* Ag5Pb2O6 [P-31m], N substituting for O, 16.7% N: PBEsol (remark: doubtful) DOS within ~0.4 eV of EF 0.138 states/eV per atom
* Pt3PdSi2 [C222, #21]: PBE DOS within ~0.4 eV of EF 0.308 states/eV per atom
* TiHfCN [R3m, #160], neutral vacancy on the hafnium sublattice, 28-site supercell, all Δμ = 0 relative to the elemental phases: PET-OMAD-S (machine-learned potential) defect formation enthalpy ΔHf 5.8 eV
* CsRbSnI6 [F-43m]: PBEsol (remark: doubtful) Voigt–Reuss–Hill shear modulus 3.06 GPa, E_Hill 8.45 GPa, Hill-averaged Poisson ratio 0.381
* ordered Cd0.8Hg0.2Te [Imm2, #44]: PBEsol bulk elastic modulus 41 GPa
* WSTe [P-6m2, #187], neutral vacancy on the tellurium sublattice, 24-site supercell, all Δμ = 0 relative to the elemental phases: PBE (remark: doubtful: it includes the strain energy of another functional's geometry) defect formation enthalpy ΔHf 0.9 eV
* (10-10) LuF3 surface [P-3m1, #164], 13.2-Å-thick slab: HSE06@PBE valence band maximum below the vacuum level 11.5 eV
* YInAlN3 [P3m1, #156], neutral vacancy on the nitrogen sublattice (next to 3 Al and 3 Y), 24-atom host supercell: PBE average nearest-neighbor outward relaxation at the defect site 0.063 angstrom, largest host-atom relaxation distance 0.118 angstrom
* (100) rutile TiO2 surface [P4_2/mnm, #136], 9.2-Å-thick slab: revPBE calculated bandgap 2.4 eV; vs expt.: bulk TiO2 (rutile, P42/mnm): band gap = 3.0 eV (direct)
* (11-20) SnSi5 surface [P3m1, #156], film thickness: 4.0 Å, termination: H: r2SCAN valence band maximum below the vacuum level 5.2 eV
* fluorite-type Al2Cu [Fm-3m], Sn substituting for Al, 1 in 16: r2SCAN ΔE_sub 0.6 eV
* Cd2MgS3 [P3m1, #156]: PBEsol volume 24 Å³/atom
* Al5Ga7C3 [P1, #1]: PBE+D3 DOS within ~0.4 eV of EF 0.261 states/eV per atom
* Zr6AlSn [Pm-3, #200], neutral vacancy on the tin sublattice, 32-atom host supercell: r2SCAN average nearest-neighbor outward relaxation at the defect site -0.009 angstrom, largest host-atom relaxation distance 0.019 angstrom
* (100) IrNiSi2 surface [Pmn2_1, #31], 7.0-Å-thick slab: LDA surface energy σ 2.6 J m-2
* InGaPAs [P3m1], neutral Ga-on-In antisite, 36-atom cell, from the pure elements: PET-OMat-S+D3(BJ) (machine-learned potential) defect formation enthalpy ΔHf -0.3 eV